Calculated properties

At the PBEsol level, layered hexagonal BeO doped with 4.17 cat% Mg, held flat (zero pressure, one Be46Mg2O48 SQS) (remark: not checked against measurements) shows an a-axis lattice parameter of 2.730 Å and a lattice constant c of 4.926 Å.

According to PBEsol, layered hexagonal phase of AlN containing calcium at 16.7% and germanium at 16.7% of the cation sites, constrained to stay flat (zero pressure, one Al32Ca8Ge8N48 SQS) (remark: not checked against measurements) has an a-axis lattice parameter of 3.412 Å and a lattice constant c of 4.332 Å.

According to r2SCAN, polar orthorhombic (Pca21) ZrO2 with La on 9.38% of the cation sites and V on 9.38% of the cation sites (stress-free, one quasi-random Zr26La3V3O64 cell) (remark: not checked against measurements; the polar phase is strongly distorted) has an a-axis lattice parameter of 5.419 Å, a cell length b of 5.099 Å and a lattice constant c of 5.147 Å.

According to r2SCAN+rVV10, layered hexagonal ZnO doped with 8.33 cat% Cd, held flat (in-plane cell vectors of the wurtzite phase's (0001) plane scaled by -1% biaxial strain, one special quasi-random Zn44Cd4O48 cell) (remark: not checked against measurements) has an a-axis lattice parameter of 3.224 Å and a lattice constant c of 4.789 Å.

According to r2SCAN+rVV10, a perovskite cell of 8 BaTiO3 units with co-substitution of 1 Ba by Sr and 1 Ti by Zr (one special quasirandom structure relaxed to zero stress, space group R3m, pseudocubic a ≤ b ≤ c) (remark: not checked against measurements) has a cell length a of 4.021 Å, a unit-cell dimension b of 4.021 Å, a lattice parameter c of 4.021 Å, a unit-cell volume per formula unit (V/Z) of 65.02 Å³, an average bond angle at the anions bridging octahedra of 172.8 degrees and a largest departure of a unit-cell angle from 90° of 0.2 degrees.

According to r2SCAN, zinc-blende-type GaN alloyed with Cr at a cation fraction of 16.7% (zero pressure, one Ga40Cr8N48 SQS) (remark: not checked against measurements) has an a-axis lattice parameter of 4.504 Å.

At the PBEsol level, TiO2:Sc (rutile, 2 Sc_Ti + 1 V_O in 8 f.u.) (coherent (110) epitaxy on MoO2, most stable of the configurations tested, Cm, axes in the ideal rutile setting with a ≤ b) (remark: not checked against measurements; for one orientation of the dopants; the film keeps a shear from its dopants' order) shows a cell length a of 5.022 Å, a unit-cell dimension b of 5.032 Å and a lattice parameter c of 2.775 Å.

At the r2SCAN level, polar Pca2₁ Hf0.5Zr0.5O2 with cation-site fractions of 6.25% Ge and 6.25% Ce (zero pressure, one Hf14Zr14Ge2Ce2O64 SQS) (remark: not checked against measurements) shows an a-axis lattice parameter of 5.313 Å, a cell length b of 5.066 Å and a lattice constant c of 5.087 Å.

At the LDA level, perovskite BaTiO3 with 4 La for Ba and 4 Sc for Ti in 8 formula units (one quasi-random cell, stress-free, space group Cc, pseudocubic axes a ≤ b ≤ c) (remark: not checked against measurements) shows a cell length a of 3.961 Å, a unit-cell dimension b of 3.961 Å, a lattice parameter c of 3.988 Å, a unit-cell volume per formula unit (V/Z) of 62.57 Å³, an average bond angle at the anions bridging octahedra of 162.5 degrees and a largest departure of a unit-cell angle from 90° of 0.4 degrees.

At the PBEsol level, zinc blende GaN with Be on 16.7% of the cation sites and Zr on 16.7% of the cation sites (stress-free, one quasi-random Ga32Be8Zr8N48 cell) (remark: not checked against measurements) shows an a-axis lattice parameter of 4.492 Å.

At the LDA level, zinc blende AlN co-doped with 8.33% Li and 16.7% Hf on the cation sites (zero pressure, one Al36Hf8Li4N48 SQS) (remark: not checked against measurements) shows an a-axis lattice parameter of 4.447 Å.

At the r2SCAN level, layered hexagonal (held flat) AlN with Y on 33.3% of the cation sites (clamped to the wurtzite phase's (0001) plane at +1% biaxial strain, one quasi-random Al32Y16N48 cell) (remark: not checked against measurements) shows an a-axis lattice parameter of 3.384 Å and a lattice constant c of 4.851 Å.

At the PBEsol level, a perovskite cell of 8 CaTiO3 units with 1 of its titanium atoms replaced by cerium (σ = 0, SG P1, apc ≤ bpc ≤ cpc) (remark: not checked against measurements) shows a cell length a of 3.852 Å, a unit-cell dimension b of 3.857 Å, a lattice parameter c of 3.880 Å, a unit-cell volume per formula unit (V/Z) of 57.63 Å³, an average bond angle at the anions bridging octahedra of 150.1 degrees and a largest departure of a unit-cell angle from 90° of 1.3 degrees.

At the PBEsol level, layered hexagonal (held flat) Al0.75Sc0.25N with Zn on 2.08% of the cation sites and Zr on 2.08% of the cation sites (stress-free, one quasi-random Al34Sc12ZrZnN48 cell) (remark: not checked against measurements) shows an a-axis lattice parameter of 3.410 Å and a lattice constant c of 4.275 Å.

At the PBEsol level, perovskite-phase KNbO3 (R3m film in (110) orientation, strained 0% along both in-plane directions, a ≤ b in the pseudocubic basis) (remark: not checked against measurements; one mode may be slightly unstable) shows a cell length a of 4.005 Å, a unit-cell dimension b of 4.007 Å, a lattice parameter c of 4.005 Å, a unit-cell volume per formula unit (V/Z) of 64.26 Å³, an average bond angle at the anions bridging octahedra of 171.8 degrees and a largest departure of a unit-cell angle from 90° of 0.1 degrees.

According to PBEsol, wurtzite GaN with Sr on 25% of the cation sites and Si on 25% of the cation sites (stress-free, one quasi-random Ga24Sr12Si12N48 cell) (remark: not checked against measurements) has an a-axis lattice parameter of 3.343 Å and a lattice constant c of 5.266 Å.

At the LDA level, rock-salt CaO with 1 Ba for Ca in 16 formula units (stress-free, space group Im-3m, pseudocubic axes a ≤ b ≤ c) (remark: not checked against measurements) shows a cell length a of 4.762 Å, a unit-cell dimension b of 4.762 Å, a lattice parameter c of 4.762 Å and a unit-cell volume per formula unit (V/Z) of 27.00 Å³.

At the PBEsol level, layered hexagonal AlN, held flat, with Si substituted on 6.25% of cation sites and 2.08% of cation sites left vacant for charge compensation (in-plane cell vectors of the wurtzite phase's (0001) plane scaled by +1% biaxial strain, one special quasi-random Al44Si3N48 cell) (remark: not checked against measurements) shows an a-axis lattice parameter of 3.135 Å and a lattice constant c of 4.361 Å.

According to LDA, rock salt Zn0.67Mg0.33O with S on 2.08% of the anion sites (stress-free, one quasi-random Zn32Mg16O47S cell) (remark: not checked against measurements) has an a-axis lattice parameter of 4.216 Å.

According to PBEsol, Si (P6_3/mmc, no. 194) (lonsdaleite-type (hexagonal diamond)) has an a-axis length of 3.826 Å and a lattice parameter c of 6.327 Å.

At the LDA level, zinc blende GaN co-doped with 16.7% Ca and 8.33% Nb on the cation sites (zero pressure, one Ga36Ca8Nb4N48 SQS) (remark: not checked against measurements) shows an a-axis lattice parameter of 4.599 Å.

According to HSE06, polar Pca2₁ HfO2 with cation-site fractions of 9.38% Y and 9.38% V (zero pressure, one Hf26Y3V3O64 SQS) (remark: not checked against measurements; the polar phase is strongly distorted) has an a-axis lattice parameter of 5.359 Å, a cell length b of 5.032 Å and a lattice constant c of 5.087 Å.

According to LDA, defective SrZrO3 in the perovskite structure with 1 O vacancy and 1 Zr-site Sr per 8 f.u. (most stable configuration found, fully relaxed, P1 symmetry, pseudocubic a ≤ b ≤ c) (remark: not checked against measurements) has a cell length a of 4.059 Å, a unit-cell dimension b of 4.085 Å, a lattice parameter c of 4.115 Å, a unit-cell volume per formula unit (V/Z) of 68.23 Å³, an average bond angle at the anions bridging octahedra of 152.6 degrees and a largest departure of a unit-cell angle from 90° of 0.8 degrees.

At the LDA level, TiO2:Al (rutile, 2 Al_Ti + 1 V_O in 8 f.u.) ((110) film with 50% of its lattice mismatch to IrO2 taken up as strain, most stable arrangement identified, monoclinic Cm, axes as in ideal rutile, taking a ≤ b) (remark: not checked against measurements; the film keeps a shear from its dopants' order) shows a cell length a of 4.459 Å, a unit-cell dimension b of 4.459 Å and a lattice parameter c of 3.034 Å.